DFT results

product complex of the gas-phase reaction CoCp2 + SiF(OSiH3)3 → CoCpF + Si(OSiH3)3(cyclo[CHCHCHCHCH]), doublet; second reactant: a molecular model of a fluoride; surface modeled: silica / ωB97X-D3(BJ) / entropy at 298 K and 1 bar relative to the separated reactants: -200.2 J/(mol K) / total Hirshfeld charge on the first reactant's atoms: 0.32 e / net spin population on the first reactant's atoms: 0.97
product complex of the gas-phase abstraction TiCpCl3 + GeH3 → TiCpCl2 + GeH3Cl, doublet / ωB97X-D3(BJ) / entropy at 298 K and 1 bar relative to the separated reactants: -153.8 J/(mol K) / total Hirshfeld charge on the first reactant's atoms: -0.25 e / net spin population on the first reactant's atoms: 0.99
gas-phase complex formed between Ga(CH3)3 and (CH3)3CNH2 before protolysis releases CH4 and leaves Ga((CH3)3CNH)(CH3)2, singlet / ωB97X-D3(BJ) / entropy at 298 K and 1 bar relative to the separated reactants: -174.8 J/(mol K) / total Hirshfeld charge on the first reactant's atoms: -0.29 e
encounter complex in the gas-phase protolytic reaction of Sn(NH2)Cl3 with NH3 yielding Sn(NH2)2Cl2 and HCl, singlet / ωB97X-D3(BJ) / entropy at 298 K and 1 bar relative to the separated reactants: -144.7 J/(mol K) / total Hirshfeld charge on the first reactant's atoms: -0.25 e
intermediate minimum on the potential energy surface for the gas-phase ligand exchange Sn(CH3)Cl + Al(CH3)3 → Sn(CH3)2 + Al(CH3)2Cl, singlet, with both the old and the new bonds / ωB97X-D3(BJ) / entropy at 298 K and 1 bar relative to the separated reactants: -180.6 J/(mol K) / total Hirshfeld charge on the first reactant's atoms: 0.05 e
the reactant complex of the gas-phase reaction Mo(CO)5 + SiH(OSiH3)3 → MoH(Si(OSiH3)3)(CO)5, singlet; second reactant: a molecular model of a hydride; surface modeled: silica / ωB97X-D3(BJ) / entropy at 298 K and 1 bar relative to the separated reactants: -192.3 J/(mol K) / Mo-O distance (additional bond between the two reactants): 2.35 Å / Mo-O Mayer bond order (additional bond between the two reactants): 0.13 / total Hirshfeld charge on the first reactant's atoms: -0.07 e
encounter complex in the gas-phase protolytic reaction of CuCl with HBr yielding CuBr and HCl, singlet / ωB97X-D3(BJ) / entropy at 298 K and 1 bar relative to the separated reactants: -114.3 J/(mol K) / total Hirshfeld charge on the first reactant's atoms: -0.22 e
encounter complex of W(CH3)6 and SiH2 preceding the gas-phase insertion that yields W(SiH2CH3)(CH3)5, singlet / ωB97X-D3(BJ) / entropy at 298 K and 1 bar relative to the separated reactants: -133.0 J/(mol K) / H-Si distance (additional bond between the two reactants): 1.97 Å / H-Si Mayer bond order (additional bond between the two reactants): 0.17 / total Hirshfeld charge on the first reactant's atoms: 0.19 e
encounter complex in the gas-phase protolytic reaction of BBr2OCH3 with CH3OH yielding BBr(OCH3)2 and HBr, singlet / ωB97X-D3(BJ) / entropy at 298 K and 1 bar relative to the separated reactants: -169.1 J/(mol K) / total Hirshfeld charge on the first reactant's atoms: -0.38 e
the reactant complex of the gas-phase abstraction Co(Me-amd)2 + CH3 → Co(CH3NC(CH2)NCH3)(Me-amd) + CH4, quintet; Me-amd: N,N'-dimethylacetamidinate / ωB97X-D3(BJ) / entropy at 298 K and 1 bar relative to the separated reactants: -96.9 J/(mol K) / total Hirshfeld charge on the first reactant's atoms: -0.02 e / net spin population on the first reactant's atoms: 3.04
the reactant complex of the gas-phase protolysis Ta(CH3O)Br4 + CH3OH → Ta(CH3O)2Br3 + HBr, singlet / ωB97X-D3(BJ) / entropy at 298 K and 1 bar relative to the separated reactants: -162.1 J/(mol K) / total Hirshfeld charge on the first reactant's atoms: -0.21 e
reactant complex of the gas-phase reaction Mo(MeCp)(CO)(NO) + Si(NH2)(OSiH3)3 → MoH(NHSi(OSiH3)3)(MeCp)(CO)(NO), singlet; second reactant: a molecular model of an amino group on oxide; surface modeled: silicon oxynitride / ωB97X-D3(BJ) / entropy at 298 K and 1 bar relative to the separated reactants: -223.4 J/(mol K) / Mo-Si distance (additional bond between the two reactants): 2.47 Å / Mo-Si Mayer bond order (additional bond between the two reactants): 0.74 / Mo-H distance (additional bond between the two reactants): 1.73 Å / Mo-H Mayer bond order (additional bond between the two reactants): 0.60 / total Hirshfeld charge on the first reactant's atoms: 0.20 e
reactant complex of the gas-phase ligand exchange PtH2(CH3)Cp + BH3 → PtH3Cp + BH2CH3, singlet / ωB97X-D3(BJ) / entropy at 298 K and 1 bar relative to the separated reactants: -140.3 J/(mol K) / Pt-B distance (additional bond between the two reactants): 2.58 Å / Pt-B Mayer bond order (additional bond between the two reactants): 0.23 / H-B distance (additional bond between the two reactants): 1.50 Å / H-B Mayer bond order (additional bond between the two reactants): 0.28 / total Hirshfeld charge on the first reactant's atoms: 0.34 e
intermediate minimum on the potential energy surface for the gas-phase ligand exchange InF3 + SnCl4 → InClF2 + SnCl3F, singlet, with both the old and the new bonds / ωB97X-D3(BJ) / entropy at 298 K and 1 bar relative to the separated reactants: -152.4 J/(mol K) / total Hirshfeld charge on the first reactant's atoms: -0.09 e
encounter complex for gas-phase conversion of MoHF5 and AlH3 into MoH2F4 and AlH2F by ligand exchange, singlet / ωB97X-D3(BJ) / entropy at 298 K and 1 bar relative to the separated reactants: -122.4 J/(mol K) / total Hirshfeld charge on the first reactant's atoms: 0.25 e
encounter complex in the gas-phase protolytic reaction of Ta(OH)2I3 with H2O yielding Ta(OH)3I2 and HI, singlet / ωB97X-D3(BJ) / entropy at 298 K and 1 bar relative to the separated reactants: -133.3 J/(mol K) / total Hirshfeld charge on the first reactant's atoms: -0.18 e
intermediate minimum on the potential energy surface for the gas-phase ligand exchange Co(CH2CHCH2)(CO)3 + SiCl4 → CoCl(CO)3 + SiCl3CH2CHCH2, singlet, whose only reacting bonds are the old Co-C and the new Co-Cl / ωB97X-D3(BJ) / entropy at 298 K and 1 bar relative to the separated reactants: -160.1 J/(mol K) / Co-Si distance (additional bond between the two reactants): 2.24 Å / Co-Si Mayer bond order (additional bond between the two reactants): 0.81 / total Hirshfeld charge on the first reactant's atoms: 0.29 e
reactant complex of the gas-phase insertion TaH3Cp2 + SiF2 → TaH2(SiHF2)Cp2, singlet / ωB97X-D3(BJ) / entropy at 298 K and 1 bar relative to the separated reactants: -160.4 J/(mol K) / total Hirshfeld charge on the first reactant's atoms: 0.26 e
product-complex minimum on the gas-phase potential energy surface for the protolysis TiHCl3 + H2 → TiH2Cl2 + HCl, singlet / ωB97X-D3(BJ) / entropy at 298 K and 1 bar relative to the separated reactants: -93.7 J/(mol K) / total Hirshfeld charge on the first reactant's atoms: -0.07 e
product complex (PC) for the ligand exchange ReF6(g) + Zn(C2H5)2(g) → Re(C2H5)F5(g) + Zn(C2H5)F(g), doublet / ωB97X-D3(BJ) / entropy at 298 K and 1 bar relative to the separated reactants: -184.8 J/(mol K) / F-Zn distance (shorter additional bond between the two reactants): 2.06 Å / F-Zn Mayer bond order (shorter additional bond between the two reactants): 0.29 / F-Zn distance (longer additional bond between the two reactants): 2.21 Å / F-Zn Mayer bond order (longer additional bond between the two reactants): 0.19 / total Hirshfeld charge on the first reactant's atoms: -0.39 e
product complex (PC) for the ligand exchange Sn(CH3)4(g) + AlCl3(g) → Sn(CH3)3Cl(g) + Al(CH3)Cl2(g), singlet / ωB97X-D3(BJ) / entropy at 298 K and 1 bar relative to the separated reactants: -143.0 J/(mol K) / total Hirshfeld charge on the first reactant's atoms: 0.17 e
product complex (PC) for the ligand exchange NbH3F2(g) + AlH3(g) → NbH4F(g) + AlH2F(g), singlet / ωB97X-D3(BJ) / entropy at 298 K and 1 bar relative to the separated reactants: -145.9 J/(mol K) / Nb-Al distance (additional bond between the two reactants): 2.75 Å / Nb-Al Mayer bond order (additional bond between the two reactants): 0.49 / Nb-H distance (additional bond between the two reactants): 1.87 Å / Nb-H Mayer bond order (additional bond between the two reactants): 0.53 / H-Al distance (additional bond between the two reactants): 1.74 Å
the product complex of the gas-phase protolysis Al(N(CH3)2)3 + CH3SH → Al(N(CH3)2)2(CH3S) + HN(CH3)2, singlet / ωB97X-D3(BJ) / entropy at 298 K and 1 bar relative to the separated reactants: -153.8 J/(mol K) / total Hirshfeld charge on the first reactant's atoms: 0.09 e
encounter complex for gas-phase conversion of TaBr5 and SiH2I2 into TaBr4I and SiH2BrI by ligand exchange, singlet / ωB97X-D3(BJ) / entropy at 298 K and 1 bar relative to the separated reactants: -167.7 J/(mol K) / total Hirshfeld charge on the first reactant's atoms: -0.18 e
an intermediate of the gas-phase ligand exchange IrCl3 + AlI3 → IrCl2I + AlClI2, triplet, with both the old and the new bonds / ωB97X-D3(BJ) / entropy at 298 K and 1 bar relative to the separated reactants: -184.0 J/(mol K) / Ir-Al distance (additional bond between the two reactants): 2.77 Å / Ir-Al Mayer bond order (additional bond between the two reactants): 0.18 / Ir-I distance (additional bond between the two reactants): 2.81 Å / Ir-I Mayer bond order (additional bond between the two reactants): 0.39 / total Hirshfeld charge on the first reactant's atoms: -0.23 e
reactant complex of the gas-phase ligand exchange Hf(N(CH3)2)3Cp + Zn(C2H5)2 → Hf(N(CH3)2)2(C2H5)Cp + Zn(N(CH3)2)(C2H5), singlet / ωB97X-D3(BJ) / entropy at 298 K and 1 bar relative to the separated reactants: -219.8 J/(mol K) / N-Zn distance (additional bond between the two reactants): 2.41 Å / N-Zn Mayer bond order (additional bond between the two reactants): 0.16 / total Hirshfeld charge on the first reactant's atoms: 0.23 e
reactant complex of the gas-phase reaction MoH2Cp2 + C6H5OH → MoH2(OC6H5)Cp + CpH, singlet; second reactant: a molecular model of a phenolic hydroxyl; surface modeled: an oxidised carbon mask, or a resist / ωB97X-D3(BJ) / entropy at 298 K and 1 bar relative to the separated reactants: -157.4 J/(mol K) / total Hirshfeld charge on the first reactant's atoms: 0.09 e
intermediate minimum on the potential energy surface for the gas-phase ligand exchange ScCl3 + BBr3 → ScBrCl2 + BBr2Cl, singlet, with both the old and the new bonds, off the path / ωB97X-D3(BJ) / entropy at 298 K and 1 bar relative to the separated reactants: -170.3 J/(mol K) / Sc-Br distance (additional bond between the two reactants): 2.67 Å / Sc-Br Mayer bond order (additional bond between the two reactants): 0.52 / total Hirshfeld charge on the first reactant's atoms: -0.05 e
encounter complex in the gas-phase protolytic reaction of MoCl4 with CH3SH yielding Mo(CH3S)Cl3 and HCl, triplet / ωB97X-D3(BJ) / entropy at 298 K and 1 bar relative to the separated reactants: -152.4 J/(mol K) / total Hirshfeld charge on the first reactant's atoms: -0.23 e / net spin population on the first reactant's atoms: 1.97
encounter complex in the gas-phase protolytic reaction of WO(OH)Cl3 with H2O yielding WO(OH)2Cl2 and HCl, singlet / ωB97X-D3(BJ) / entropy at 298 K and 1 bar relative to the separated reactants: -149.6 J/(mol K) / total Hirshfeld charge on the first reactant's atoms: -0.17 e
reactant complex of the gas-phase abstraction Ru(EtCp)(dmpd) + F → Ru(cyclo[C(CH2CH2)CHCHCHCH])(dmpd) + HF, doublet; dmpd: 2,4-dimethylpentadienyl / ωB97X-D3(BJ) / entropy at 298 K and 1 bar relative to the separated reactants: -110.9 J/(mol K) / Ru-F distance (additional bond between the two reactants): 1.96 Å / Ru-F Mayer bond order (additional bond between the two reactants): 0.64 / total Hirshfeld charge on the first reactant's atoms: 0.36 e / net spin population on the first reactant's atoms: 0.91
product complex (PC) for the ligand exchange HfI4(g) + GeH4(g) → HfHI3(g) + GeH3I(g), singlet / ωB97X-D3(BJ) / entropy at 298 K and 1 bar relative to the separated reactants: -117.1 J/(mol K) / total Hirshfeld charge on the first reactant's atoms: -0.03 e